Rb4SeTe (No. 166), point defect Se_{Te}[0], cell size N_atoms = 24 by DFT (r2SCAN) => mean outward shift of the defect site's first shell of neighbours -0.105 Å, largest shift of a host atom 0.109 Å
ZrRu2Sn (Fm-3m), neutral Ru-on-Sn antisite, 32-atom cell by DFT (r2SCAN) => mean outward shift of the defect site's first shell of neighbours -0.035 Å, largest shift of a host atom 0.037 Å
Ca2Cu4GeAs3 (No. 115), point defect As_{Cu}[0] (site 1 of 3), cell size N_atoms = 30 by DFT (r2SCAN) => mean outward shift of the defect site's first shell of neighbours 0.162 Å, largest shift of a host atom 0.164 Å
FePTe (No. 14), point defect Te_{Fe}[0], cell size N_atoms = 36 by DFT (r2SCAN) => mean outward shift of the defect site's first shell of neighbours 0.280 Å, largest shift of a host atom 0.369 Å
RuNi2Al3 (P-3m1), neutral Al-on-Ru antisite, 36-atom cell by DFT (r2SCAN) => mean outward shift of the defect site's first shell of neighbours 0.086 Å, largest shift of a host atom 0.097 Å
Cu7BiO12 (No. 204), point defect Bi_{Cu}[0] (6-fold site), cell size N_atoms = 40 by DFT (r2SCAN) => mean outward shift of the defect site's first shell of neighbours 0.125 Å, largest shift of a host atom 0.222 Å
Y3Pd12Ag (No. 123), point defect v_{Pd}[0] (site 1 of 5), cell size N_atoms = 32 by DFT (r2SCAN) => mean outward shift of the defect site's first shell of neighbours -0.016 Å, largest shift of a host atom 0.024 Å
Au2AgAlTe4 (I-42m), neutral Ag vacancy, 32-atom cell by DFT (r2SCAN) => mean outward shift of the defect site's first shell of neighbours -0.224 Å, largest shift of a host atom 0.230 Å